Calculated properties

Ta2MnOs [Fm-3m] by r²SCAN => G-modulus 95 GPa, E 254 GPa
SrSn2O3 [Pcca] by r²SCAN+rVV10 => mass per unit volume 4.60 g/cm³, formation energy ΔEcp relative to the most competing phases 139 meV atom⁻¹, energy of cohesion 4.90 eV atom⁻¹
orthorhombic Mg2HgSe3 [#36] by an optimally tuned hybrid (PBE-based) => tuned short-range exact-exchange mixing parameter 35.1 %, spread of the Wannier function used for tuning 2.35 Å²
tetragonal Sr16Y8Ta7NbO48 [#87] by r²SCAN => mass per unit volume 6.23 g/cm³, formation energy ΔEcp relative to the most competing phases 16 meV atom⁻¹, energy of cohesion 6.68 eV atom⁻¹
Zn5Te4Se [I-4] by a fit to the RPA's screening (on r²SCAN's bands) => screening parameter μ 1.18 Å⁻¹
Na2CdS2 [Ibam] by HSE => calculated energy gap 2.8 eV
Tl2CeAg2Te4 [C2/m] by r²SCAN+rVV10 => net magnetization 0.0 Bohr magnetons per atom
monoclinic Sr3Ga2O6 (100) [#4] by r²SCAN+rVV10 (remark: from the mean of two faces 0.7 eV apart) => ionization potential (semilocal DFT) 4.45 eV, CBM depth below vacuum (semi-local functional) 0.82 eV
MnZr2N3 [Immm] by r²SCAN => volume 11 Å3/atom
hexagonal SrYNi2P2 [#194] by r²SCAN => net magnetization 0.0 Bohr magnetons per atom
monoclinic ZrWO5 [#15] by HSE => net magnetization 0.0 Bohr magnetons per atom
hexagonal Y3GeN2 (21-30) [#194] by r²SCAN+rVV10 => surface energy γ 1.5 J m⁻²
monoclinic Ba5YO6 [#12] by r²SCAN => mass per unit volume 6.16 g/cm³, formation energy ΔEcp relative to the most competing phases 33 meV atom⁻¹, energy of cohesion 5.47 eV atom⁻¹, DOS at the Fermi level 0.16 per eV per atom
orthorhombic NaV3O7 [#59] by r²SCAN (remark: the magnetic order is undecided) => maximum local magnetic moment 0.61 μ_B, magnetization 0.17 T, energy gain of the FM state over the most stable alternative spin configuration -1 meV per magnetic atom
chalcopyrite BeSiN2 (110) by r²SCAN => E_vac − E_VBM 6.4 eV
tetragonal ordered Ge0.5Si0.5O2 (123) [#82] by r²SCAN (remark: may be polar) => surface energy γ 1.7 J m⁻²
tetragonal Ba6Ga2O8(O2) [#87] by r²SCAN => volume 18 Å3/atom
orthorhombic ScWO4 [#65] by r²SCAN+U => calculated min. direct gap 2.27 eV
monoclinic CdZn2Se3 [#9], temperature: 300, carriers: electrons, doping: 19 by r²SCAN's bands with HSE06's correction to the gap (with spin-orbit coupling) => calculated band gap including spin-orbit coupling 1.95 eV
orthorhombic Hf3MnN (023) [#63] by r²SCAN => surface energy γ 2.1 J m⁻²
monoclinic Li2Zn2TeO6 [#12] by HSE => calculated energy gap 4.1 eV
trigonal BaMg2P2 (20-21) [#164] by r²SCAN => surface energy γ 0.7 J m⁻²
Er3PdSn3 [C2/m], (001) surface by r²SCAN => surface energy γ 1.1 J m⁻²
CaF2-type UN2 (111) by the study of adsorption in HSE06+D4 (starting from r²SCAN+rVV10's structures) => ΔE_ads of H (HSE06-D4) -1.44 eV
orthorhombic ordered GaAs0.25P0.75 [#38] by derived from HSE06, and from the study of doping limits (r²SCAN+rVV10, against HSE06's band edges) => width of the Fermi-level window between the doping limits 2.77 eV
Y4Mg3Sn [R-3m] by r²SCAN+rVV10 => formation energy per atom -0.3 eV atom⁻¹
VCrGeC [P-3m1], no spin by r²SCAN => formation energy per atom -0.2 eV atom⁻¹
rhombohedral Mg15SnB144N16 [#160] by HSE => calculated energy gap 1.7 eV
orthorhombic Mn2VO5 [#62] by r²SCAN+rVV10 => G-modulus 49 GPa, E 131 GPa
tetragonal Ni4Be3Ge (112) [#123] by RPBE => nitrogen adsorption energy calculated with the RPBE functional -0.48 eV
tetragonal Ru5ZnSn4 (110) [#123] by r²SCAN => adsorption energy of the undissociated N2 molecule with the r²SCAN meta-GGA -0.95 eV
orthorhombic Bi2SiO5 [#36] by r²SCAN+D4 => mass per unit volume 7.93 g/cm³, formation energy ΔEcp relative to the most competing phases 6 meV atom⁻¹